{"formula": "Mo(110), with half a layer of O in threefold hollows (2×1)", "case": "surface Mo atom (bonded to O and 10 Mo, and to O of the adsorbate; 1.1 Å below the adsorbate-free surface's top heavy atom; one of 2 alike) beside intact adsorbed OH, coverage 0.89 per nm²", "xc": "r2SCAN ΔSCF on r2SCAN+rVV10 geometries", "BE(Mo 3d5/2) relative to the Fermi edge with single-line experimental calibration [eV]": 228.14, "E_B(Mo 3d5/2) − E_B(substrate Mo 3d5/2) [eV]": 0.25, "initial-state term of ΔE_B(Mo 3d5/2) relative to the substrate line [eV]": 0.39, "final-state term of ΔE_B(Mo 3d5/2) relative to the substrate peak [eV]": -0.14}